Simulation summary

When rhombohedral Cd$_4$ZnS$_3$Se$_2$ (R3m) is calculated with r2SCAN+SOC, the calculated band gap is 1.1 eV.

We ran DFT-PBEsol on CoCuIn3 (P3m1) (+3% biaxial strain in the (11-20) plane, other dimensions held) and found that its calculated band gap is 0.0 eV.

When orthorhombic TiMoRuPt (Ama2) is calculated with DFT-PBEsol, the calculated band gap is 0.0 eV.

We ran HISS on tetragonal Ti$_3$C$_2$N (I4/mmm) and found that its calculated band gap is 0.0 eV.

When W3Ti (P4/mmm) is calculated with hybrid DFT (HSE06), the calculated band gap is 0.0 eV.

When orthorhombic BSeCl (Amm2) (-1% uniaxial strain along [010]) is calculated with HISS, the calculated band gap is 3.3 eV.

We ran hybrid DFT (HSE06) on orthorhombic Sr$_2$Cu$_3$AgTe$_4$ (C222) and found that its calculated band gap is 1.2 eV.

When In5P4Sb (I-4m2) (-3% biaxial strain in the (001) plane) is calculated with hybrid DFT (HSE06), the calculated band gap is 0.7 eV.

We ran HSE03 on rhombohedral BaCa (R$\bar{3}$m) and found that its calculated band gap is 0.0 eV.

We ran DFT (r2SCAN) on Ga2NSb (Pmc21) and found that its calculated band gap is 0.0 eV.

We ran hybrid DFT (HSE06) on tetragonal AuCuHgSiS$_4$ (I$\bar{4}$) and found that its calculated band gap is 1.2 eV.

When rhombohedral BaPdAgCd (R3m) is calculated with hybrid DFT (HSE06), the calculated band gap is 0.0 eV.

We ran HSE12+SOC on NbAu (P21/m) and found that its calculated band gap is 0.0 eV.

When trigonal MgHgZn$_2$Te$_4$ (P3m1) (-1% biaxial strain in the (0001) plane) is calculated with hybrid DFT (HSE06), the calculated band gap is 1.3 eV.

We ran vdW-DF3-opt2 on tetragonal LiZn$_2$ScSe$_4$ (I$\bar{4}$2m) and found that its calculated band gap is 2.0 eV.

We ran DFT-PBEsol on trigonal ZrSc$_2$Al$_9$ (P$\bar{3}$m1) and found that its calculated band gap is 0.0 eV.

We ran DFT (r2SCAN) on CsLiTe (P-6m2) and found that its calculated band gap is 2.4 eV.

We ran HISS on rhombohedral Rb$_4$HgP$_2$ (R$\bar{3}$m) and found that its calculated band gap is 1.6 eV.

We ran DFT-PBEsol on V3RuN (Pm-3m) and found that its calculated band gap is 0.0 eV.

When orthorhombic CaZr$_2$TeO$_8$ (Cmmm) (-1.5% biaxial strain in the (001) plane) is calculated with hybrid DFT (HSE06), the calculated band gap is 4.2 eV.

We ran hybrid DFT (HSE06) on hexagonal Mg$_2$RuSn (P6$_3$/mmc) and found that its calculated band gap is 0.0 eV.

When PNO (I212121) is calculated with hybrid DFT (HSE06), the calculated band gap is 6.9 eV.

When tetragonal Al$_5$As$_4$Sb (I$\bar{4}$) (+1.6% uniaxial strain along [001], other dimensions held) is calculated with SCAN, the calculated band gap is 1.6 eV.

We ran r2SCAN+D3(BJ) on monoclinic TlCl$_2$Br (Cm) (at 1.5 GPa) and found that its calculated band gap is 2.1 eV.

When hexagonal NaGeSb (P6$_3$mc) (+1% biaxial strain in the (0001) plane) is calculated with GW (G0W0 from HSE06), the calculated band gap is 0.5 eV.

When TlHgRhI6 (P312) is calculated with hybrid DFT (HSE06), the calculated band gap is 1.7 eV.

When BPO4 (F-43m) is calculated with hybrid DFT (HSE06), the calculated band gap is 7.8 eV.

When trigonal TiWAlC (P$\bar{3}$m1) is calculated with PBEsol+DMFT, the calculated band gap is 0.0 eV.

When rhombohedral WV$_2$C$_2$ (R$\bar{3}$m) is calculated with DFT (r2SCAN), the calculated band gap is 0.0 eV.

When trigonal HgZn$_2$SeTe$_2$ (P3m1) is calculated with hybrid DFT (HSE06), the calculated band gap is 0.5 eV.

We ran hybrid DFT (HSE06) on tetragonal Sc$_2$HfAu (P4/mmm) (on the lattice of Sc2HfCu) and found that its calculated band gap is 0.0 eV.

We ran BLYP on monoclinic Na$_2$Al$_2$OSe$_3$ (C2) and found that its calculated band gap is 2.3 eV.